In<sub>4</sub>GaAs<sub>2</sub>Sb<sub>3</sub>(100) surface (Imm2, No. 44), 4.4 Å film
functional: DFT (r2SCAN)
EA: 3.90 eV

TlCl<sub>2</sub>Br (Cm, No. 8), two-dimensional (2D) nanosheet, 2 layers
functional: HISS+SOC
remark: doubtful
EA: 5.08 eV

La<sub>2</sub>NiZnO<sub>6</sub>(11-20) surface (R-3, No. 148), 5.5 Å film
functional: DFT (LDA)
EA: 6.04 eV

Bi<sub>2</sub>S<sub>2</sub>Se (R-3m, No. 166), two-dimensional (2D) nanosheet, 2 layers
functional: PBEsol+D3(BJ)
EA: 5.20 eV

CsSrCl3 (P4/mbm), (100) surface, 15.5 Å film
functional: HSE12s
EA: 1.84 eV

Ga<sub>2</sub>NP(010) surface (Cm, No. 8), 7.0 Å film
functional: DFT (r2SCAN)
EA: 4.08 eV

CdZn2Se3 (P31m), (10-10) surface, 6.1 Å film
functional: r²SCAN+D3(BJ)-ATM
EA: 3.59 eV

Ag<sub>2</sub>HgI<sub>4</sub>(101) surface (I-42m, No. 121), 11.3 Å film
functional: DFT (PBEsol)
EA: 4.25 eV

Cd6S5Te (C2), (100) surface, 6.3 Å film
functional: DFT (r2SCAN)
EA: 3.90 eV

CdHgZn<sub>2</sub>Te<sub>4</sub>(010) surface (Cm, No. 8), 8.8 Å film
functional: PBEsol+D3(BJ)
EA: 3.64 eV

KNaLaNbO<sub>5</sub>(100) surface (P4/nmm, No. 129), 11.5 Å film
functional: DFT (r2SCAN)
EA: 1.02 eV

Ti<sub>2</sub>N<sub>2</sub>S(010) surface (Cmc2<sub>1</sub>, No. 36), 5.9 Å film
functional: optPBE-vdW
EA: 4.11 eV

YTaN<sub>2</sub>O(010) surface (Pmc2<sub>1</sub>, No. 26), 10.9 Å film
functional: hybrid DFT (HSE06)
EA: 2.56 eV

Hg<sub>3</sub>STe<sub>2</sub>(100) surface (I-4m2, No. 119), 8.9 Å film
functional: LAK
EA: 4.49 eV

Ga<sub>5</sub>P<sub>2</sub>Sb<sub>3</sub>(100) surface (Imm2, No. 44), 6.2 Å film
functional: r²SCAN-L
EA: 4.65 eV

In<sub>2</sub>AlSb<sub>3</sub>(010) surface (Imm2, No. 44), 20.3 Å film
functional: DFT (r2SCAN)
EA: 3.84 eV

Sn5SSe4 (C2/m), (110) surface, 7.9 Å film
functional: DFT (LDA)
EA: 3.99 eV

ReSTe (P-1, No. 2), two-dimensional (2D) nanosheet, 3 layers
functional: r²SCAN+D3(BJ)
EA: 4.16 eV

rutile-type SiO<sub>2</sub>(110) surface, 8.9 Å film
functional: DFT (r2SCAN)
EA: 3.62 eV
measured: SiO2 (amorphous): electron affinity = 0.9 eV (300 K, approximate)

Ga<sub>2</sub>Te<sub>5</sub>, two-dimensional (2D) nanosheet
functional: DFT (LDA)
EA: 4.36 eV

Li<sub>2</sub>PbGeS<sub>3</sub>Se(010) surface (Cm, No. 8), 13.8 Å film
functional: hybrid DFT (HSE06)
EA: 2.84 eV

B2CS (I-42d), (110) surface, 7.3 Å film
functional: HSEsol
EA: 4.11 eV

MgZrN<sub>2</sub>(001) surface (Pnma, No. 62), 11.1 Å film
functional: DFT (r2SCAN)
EA: 1.76 eV

SiAs2, neutral Si vacancy (site 2 of 2) in a sheet, 48-atom cell
functional: HISS
EA: 4.79 eV